Calculated properties

a-InGaZnO4 (cooling rate 270 K/ps), O atom (bonded to 1 In, 1 Ga and 2 Zn at 1.88 to 2.18 Å), defect-free, quenched sample 3
functional: HSE06 on r²SCAN geometries
remark: such values missed their lab check; a learned potential made the glass
quadrupole coupling C_Q of ¹⁷O: 2.44 MHz